Q: What does DFT-PBE give for Ca3MgF8 (Pm-3m) (remark: doubtful: the cell and its end members may not have kept one structure)?
A: The enthalpy of mixing ΔH_mix from the Fm-3m end members CaF2 and MgF2 is 30.03 meV per atom.

Q: What does DFT-PBEsol give for tetragonal calcium magnesium fluoride (CaMgF4) (P4/mmm) (remark: doubtful: the cell and its end members may not have kept one structure)?
A: The enthalpy of mixing ΔH_mix from the Fm-3m end members CaF2 and MgF2 is 40.26 meV per atom.